Calculated properties

HISS+SOC run on Mg2Cd3ZnTe6 in Cm, neutral antisite zinc on the magnesium sublattice (site 2 of 2), 36-site supercell finished: calculated widest gap near the Fermi level = 2.042 eV, calculated gap between filled and empty levels = 2.042 eV
DFT-PBEsol run on Ti6As2O in C2/m finished: volume = 14.2 Å³/atom
DFT-HSE06 run on PdCu5 in Cmmm, copper-site silver (site 1 of 3), 1 in every 30 substituted finished: density of states within about 0.4 eV of the Fermi level = 0.225 states/eV per atom
DFT-r2SCAN run on MgLaPtGe2 in I-4m2 finished: lattice constant a = 4.257 Å, lattice constant c = 11.07 Å
SG4 run on MgCu2SnSe4 in I-4, Bi substituting for Sn, 1 in 4 finished: calculated gap between filled and empty levels = 0.000 eV
DFT (LDA) run on Mg2Zn2Se3Te in Cm finished: hole mass (harmonic mean over directions) = 0.310 m_e
DFT-PBEsol run on KHBr2 in I4/mcm, (100) surface, 7.3 Å film finished: surface energy = 0.09 J/m2
r2SCAN+SOC run on TaNb2W4Mo in Pmmm, neutral Ta vacancy, 32-atom cell finished: density of states within about 0.4 eV of the Fermi level = 0.586 states/eV per atom